crystal; symmetry; system; functional; remark; highest optical phonon frequency at Γ [1/cm]
Al2SeS; -; two-dimensional crystal, constrained to the Ga2SeS lattice; DFT (LDA); without LO-TO splitting; 486
Sr2AlNbO6; P4/mmm; -; DFT-PBE; without LO-TO splitting; 733
Ge2SSe3; C2, No. 5; uniaxial ε_[001] = +1.6%, ε_⊥ = 0; DFT-PBE; without LO-TO splitting; 343
TiFe; Pm-3m, No. 221; -; EAM (force field); without LO-TO splitting; 267